Simulation summary

According to r2SCAN, CsCu2H3 (Cmcm) has a cesium electric field gradient (Vzz) of 5.20 ×10²¹ V/m², an asymmetry parameter of the electric field gradient at Cs of 0.98, a Cs quadrupolar coupling constant CQ (absolute value) of 0.431 MHz, a highest NQR transition frequency for Cs of 0.083 MHz, a copper electric field gradient (Vzz) of 7.48 ×10²¹ V/m² and an asymmetry parameter of the electric field gradient at Cu of 0.96. According to r²SCAN+rVV10 shifted to the HSE06 gap, NaPb2ScCl8 (#10) has a refractive index at 33° from [001] at a wavelength of 589 nm of 1.95, a n(589 nm) at 33° from the a axis of 1.96 and an index of refraction along b at a wavelength of 589 nm of 1.96.